- a-InGaZnO4 cooled at a rate of 270 × 10¹² K/s, Zn atom (neighbours O at 1.92, 2.02, 2.02 and 2.10 Å; nearest metal Zn at 2.79 Å; 4.15 Å from the defect) at interstitial H (charge 0; as H on metal; nearest metals Zn at 1.7 Å, Ga at 2.4 Å, Zn at 2.5 Å, Ga at 2.8 Å and In at 3.0 Å): LAK on r2SCAN geometries (remark: a learned potential made the glass; the structure isn't a minimum in HSE06; this form is never the stable one in HSE06) spin-up minus spin-down s-electron count in the atomic PAW sphere -0.001 electrons, p spin population ρ_p inside the atom's PAW sphere 0.002 electrons, l = 2 spin population in the atom's PAW augmentation sphere 0.007 electrons
- amorphous Ga-Zn mixed oxide with a molar Ga-to-Zn ratio of 5:1, H atom (neighbours Zn at 1.86 Å (which has 4 O), Ga at 1.94 Å (4 O), Ga at 2.19 Å (4 O); nearest O at 2.13 and 2.16 Å) with the most spin in its sphere at interstitial H (charge 0; as H on metal; nearest metals Zn at 1.9 Å, Ga at 1.9 Å, Ga at 2.2 Å, Ga at 2.9 Å and Zn at 2.9 Å): LAK on r2SCAN geometries (remark: a learned potential made the glass; this form is never the stable one in HSE06) spin-up minus spin-down s-electron count in the atomic PAW sphere 0.276 electrons